{"formula": "amorphous oxide of In and Zn in the atomic ratio 1:1", "case": "hydroxyl's O at an O vacancy holding two H (charge +2)", "xc": "LAK on r²SCAN geometries", "remark": "such values missed their lab check; a learned potential made the glass; some sites aren't minima in HSE06", "size of the quadrupole coupling C_Q of ¹⁷O (mean over 4 sites) [MHz]": 5.27, "size of the quadrupole coupling C_Q of ¹⁷O (lowest of 4 sites) [MHz]": 4.24, "size of the quadrupole coupling C_Q of ¹⁷O (highest of 4 sites) [MHz]": 5.95, "scatter (1σ) of the size of the quadrupole coupling C_Q of ¹⁷O (over 4 sites) [MHz]": 0.81}
{"formula": "amorphous oxide of In and Ga in the atomic ratio 1:2", "case": "O atom (of those within 4 Å) whose 1s level changes most at interstitial H (charge -1)", "xc": "HSE06 on r²SCAN geometries", "remark": "such values missed their lab check; a learned potential made the glass; some sites include a lasting rearrangement of the glass; most sites probably have a lower form", "size of the quadrupole coupling C_Q of ¹⁷O (mean over 8 sites) [MHz]": 4.77, "size of the quadrupole coupling C_Q of ¹⁷O (lowest of 8 sites) [MHz]": 2.71, "size of the quadrupole coupling C_Q of ¹⁷O (highest of 8 sites) [MHz]": 6.13, "scatter (1σ) of the size of the quadrupole coupling C_Q of ¹⁷O (over 8 sites) [MHz]": 1.48}
{"formula": "a-In–Ga–Zn–O with cation ratio In:Ga:Zn = 2:1:1", "case": "hydroxyl's O at interstitial H (charge +1)", "xc": "HSE06 on r²SCAN geometries", "remark": "such values missed their lab check; a learned potential made the glass; some sites aren't minima in HSE06; some sites include a lasting rearrangement of the glass", "size of the quadrupole coupling C_Q of ¹⁷O (mean over 27 sites) [MHz]": 5.15, "size of the quadrupole coupling C_Q of ¹⁷O (lowest of 27 sites) [MHz]": 2.94, "size of the quadrupole coupling C_Q of ¹⁷O (highest of 27 sites) [MHz]": 6.90, "scatter (1σ) of the size of the quadrupole coupling C_Q of ¹⁷O (over 27 sites) [MHz]": 1.03, "size of the quadrupole coupling C_Q of ¹⁷O (mean over the 6 sites where it's bonded to 2 In and 1 Zn) [MHz]": 5.14, "size of the quadrupole coupling C_Q of ¹⁷O (mean over the 7 sites where it's bonded to 3 In) [MHz]": 5.74}
{"formula": "a-In–Ga–Zn–O with cation ratio In:Ga:Zn = 4:1:1", "case": "O atom (of those within 4 Å) whose 1s level changes most at an O vacancy holding one H (charge -1; with two electrons trapped on metals)", "xc": "r²SCAN", "remark": "such values missed their lab check; a learned potential made the glass; most sites may ionize in a larger cell; some sites aren't minima in HSE06; some sites include a lasting rearrangement of the glass; most sites are probably less stable than at charge +1", "size of the quadrupole coupling C_Q of ¹⁷O (mean over 10 sites) [MHz]": 3.51, "size of the quadrupole coupling C_Q of ¹⁷O (lowest of 10 sites) [MHz]": 0.97, "size of the quadrupole coupling C_Q of ¹⁷O (highest of 10 sites) [MHz]": 5.78, "scatter (1σ) of the size of the quadrupole coupling C_Q of ¹⁷O (over 10 sites) [MHz]": 1.51}
{"formula": "amorphous In-Zn oxide (In:Zn = 1:2)", "case": "O atom (of those within 4 Å) whose 1s level changes most at an O vacancy holding one H (charge +1)", "xc": "HSE06 on r²SCAN geometries", "remark": "such values missed their lab check; a learned potential made the glass; some sites include a lasting rearrangement of the glass", "size of the quadrupole coupling C_Q of ¹⁷O (mean over 6 sites) [MHz]": 4.27, "size of the quadrupole coupling C_Q of ¹⁷O (lowest of 6 sites) [MHz]": 2.13, "size of the quadrupole coupling C_Q of ¹⁷O (highest of 6 sites) [MHz]": 5.90, "scatter (1σ) of the size of the quadrupole coupling C_Q of ¹⁷O (over 6 sites) [MHz]": 1.71}
{"formula": "a-In–Ga–Zn–O with cation ratio In:Ga:Zn = 5:1:3", "case": "O atom (of those within 4 Å) whose 1s level changes most at an O vacancy holding one H (charge -1; with two electrons trapped on metals)", "xc": "r²SCAN", "remark": "such values missed their lab check; a learned potential made the glass; most sites may ionize in a larger cell; most sites are probably less stable than at charge +1", "size of the quadrupole coupling C_Q of ¹⁷O (mean over 6 sites) [MHz]": 3.49, "size of the quadrupole coupling C_Q of ¹⁷O (lowest of 6 sites) [MHz]": 2.26, "size of the quadrupole coupling C_Q of ¹⁷O (highest of 6 sites) [MHz]": 5.09, "scatter (1σ) of the size of the quadrupole coupling C_Q of ¹⁷O (over 6 sites) [MHz]": 1.25}
{"formula": "amorphous oxide of Ga and Zn in the atomic ratio 1:1", "case": "hydroxyl's O at interstitial H (charge -1; with two electrons trapped on metals)", "xc": "r²SCAN", "remark": "such values missed their lab check; a learned potential made the glass; some sites may ionize in a larger cell; most sites include a lasting rearrangement of the glass; most sites are probably less stable than at charge +1", "size of the quadrupole coupling C_Q of ¹⁷O (mean over 8 sites) [MHz]": 6.13, "size of the quadrupole coupling C_Q of ¹⁷O (lowest of 8 sites) [MHz]": 4.49, "size of the quadrupole coupling C_Q of ¹⁷O (highest of 8 sites) [MHz]": 7.00, "scatter (1σ) of the size of the quadrupole coupling C_Q of ¹⁷O (over 8 sites) [MHz]": 0.97}
{"formula": "low-density non-crystalline InGaZnO4 (mass density 4.75 g/cm³)", "case": "O atom (of those within 4 Å) whose 1s level changes most at an O vacancy (charge +2)", "xc": "HSE06 on r²SCAN geometries", "remark": "such values missed their lab check; a learned potential made the glass; some sites aren't minima in HSE06; some sites include a lasting rearrangement of the glass", "size of the quadrupole coupling C_Q of ¹⁷O (mean over the 3 sites where it's bonded to 3 In and 1 Zn) [MHz]": 3.73, "size of the quadrupole coupling C_Q of ¹⁷O (mean over the 4 sites where it's bonded to 1 In and 2 Ga) [MHz]": 6.01, "size of the quadrupole coupling C_Q of ¹⁷O (mean over the 5 sites where it's bonded to 1 In, 1 Ga and 1 Zn) [MHz]": 5.55}
{"formula": "amorphous oxide of In and Ga in the atomic ratio 1:1", "case": "hydroxyl's O at interstitial H (charge +1)", "xc": "HSE06 on r²SCAN geometries", "remark": "such values missed their lab check; a learned potential made the glass; some sites include a lasting rearrangement of the glass", "size of the quadrupole coupling C_Q of ¹⁷O (mean over 16 sites) [MHz]": 5.60, "size of the quadrupole coupling C_Q of ¹⁷O (lowest of 16 sites) [MHz]": 3.46, "size of the quadrupole coupling C_Q of ¹⁷O (highest of 16 sites) [MHz]": 6.95, "scatter (1σ) of the size of the quadrupole coupling C_Q of ¹⁷O (over 16 sites) [MHz]": 0.89, "size of the quadrupole coupling C_Q of ¹⁷O (mean over the 3 sites where it's bonded to 2 In) [MHz]": 5.81, "size of the quadrupole coupling C_Q of ¹⁷O (mean over the 5 sites where it's bonded to 2 In and 1 Ga) [MHz]": 5.70}
{"formula": "amorphous In-Zn oxide (In:Zn = 5:1)", "case": "O atom (of those within 4 Å) whose 1s level changes most at an O vacancy holding one H (charge +1)", "xc": "LAK on r²SCAN geometries", "remark": "such values missed their lab check; a learned potential made the glass", "size of the quadrupole coupling C_Q of ¹⁷O (mean over 6 sites) [MHz]": 3.23, "size of the quadrupole coupling C_Q of ¹⁷O (lowest of 6 sites) [MHz]": 1.34, "size of the quadrupole coupling C_Q of ¹⁷O (highest of 6 sites) [MHz]": 5.19, "scatter (1σ) of the size of the quadrupole coupling C_Q of ¹⁷O (over 6 sites) [MHz]": 1.61}
{"formula": "a-In–Ga–Zn–O with cation ratio In:Ga:Zn = 1:1:4", "case": "hydroxyl's O at interstitial H (charge +1)", "xc": "HSE06 on r²SCAN geometries", "remark": "such values missed their lab check; a learned potential made the glass; some sites include a lasting rearrangement of the glass", "size of the quadrupole coupling C_Q of ¹⁷O (mean over 15 sites) [MHz]": 5.08, "size of the quadrupole coupling C_Q of ¹⁷O (lowest of 15 sites) [MHz]": 3.93, "size of the quadrupole coupling C_Q of ¹⁷O (highest of 15 sites) [MHz]": 7.29, "scatter (1σ) of the size of the quadrupole coupling C_Q of ¹⁷O (over 15 sites) [MHz]": 0.87, "size of the quadrupole coupling C_Q of ¹⁷O (mean over the 3 sites where it's bonded to 1 Ga and 2 Zn) [MHz]": 5.09, "size of the quadrupole coupling C_Q of ¹⁷O (mean over the 4 sites where it's bonded to 1 In and 2 Zn) [MHz]": 4.64}
{"formula": "a-In–Ga–Zn–O with cation ratio In:Ga:Zn = 1:3:2", "case": "O atom (of those within 4 Å) whose 1s level changes most at an O vacancy holding one H (charge -1; with two electrons trapped on metals)", "xc": "r²SCAN", "remark": "such values missed their lab check; a learned potential made the glass; some sites may ionize in a larger cell; some sites aren't minima in HSE06; some sites include a lasting rearrangement of the glass; most sites are probably less stable than at charge +1", "size of the quadrupole coupling C_Q of ¹⁷O (mean over 17 sites) [MHz]": 4.09, "size of the quadrupole coupling C_Q of ¹⁷O (lowest of 17 sites) [MHz]": 2.04, "size of the quadrupole coupling C_Q of ¹⁷O (highest of 17 sites) [MHz]": 6.31, "scatter (1σ) of the size of the quadrupole coupling C_Q of ¹⁷O (over 17 sites) [MHz]": 1.14}
{"formula": "a-In–Ga–Zn–O with cation ratio In:Ga:Zn = 1:1:2", "case": "hydroxyl's O at an O vacancy holding two H (charge +2)", "xc": "r²SCAN", "remark": "such values missed their lab check; a learned potential made the glass; some sites include a lasting rearrangement of the glass", "size of the quadrupole coupling C_Q of ¹⁷O (mean over 5 sites) [MHz]": 5.21, "size of the quadrupole coupling C_Q of ¹⁷O (lowest of 5 sites) [MHz]": 3.98, "size of the quadrupole coupling C_Q of ¹⁷O (highest of 5 sites) [MHz]": 6.31, "scatter (1σ) of the size of the quadrupole coupling C_Q of ¹⁷O (over 5 sites) [MHz]": 0.87}
{"formula": "a-In–Ga–Zn–O with cation ratio In:Ga:Zn = 1:3:6", "case": "hydroxyl's O at interstitial H (charge +1)", "xc": "r²SCAN", "remark": "such values missed their lab check; a learned potential made the glass; some sites aren't minima in HSE06; some sites include a lasting rearrangement of the glass", "size of the quadrupole coupling C_Q of ¹⁷O (mean over the 3 sites where it's bonded to 3 Zn) [MHz]": 3.84}
{"formula": "a-In–Ga–Zn–O with cation ratio In:Ga:Zn = 1:4:1", "case": "O atom (of those within 4 Å) whose 1s level changes most at an O vacancy holding one H (charge +1)", "xc": "r²SCAN", "remark": "such values missed their lab check; a learned potential made the glass; some sites include a lasting rearrangement of the glass", "size of the quadrupole coupling C_Q of ¹⁷O (mean over 6 sites) [MHz]": 4.82, "size of the quadrupole coupling C_Q of ¹⁷O (lowest of 6 sites) [MHz]": 3.81, "size of the quadrupole coupling C_Q of ¹⁷O (highest of 6 sites) [MHz]": 6.12, "scatter (1σ) of the size of the quadrupole coupling C_Q of ¹⁷O (over 6 sites) [MHz]": 0.83}
{"formula": "a-In–Ga–Zn–O with cation ratio In:Ga:Zn = 3:1:1", "case": "O atom (of those within 4 Å) whose 1s level changes most at an O vacancy holding one H (charge +1)", "xc": "LAK on r²SCAN geometries", "remark": "such values missed their lab check; a learned potential made the glass; some sites include a lasting rearrangement of the glass", "size of the quadrupole coupling C_Q of ¹⁷O (mean over 12 sites) [MHz]": 3.23, "size of the quadrupole coupling C_Q of ¹⁷O (lowest of 12 sites) [MHz]": 1.96, "size of the quadrupole coupling C_Q of ¹⁷O (highest of 12 sites) [MHz]": 5.03, "scatter (1σ) of the size of the quadrupole coupling C_Q of ¹⁷O (over 12 sites) [MHz]": 1.07}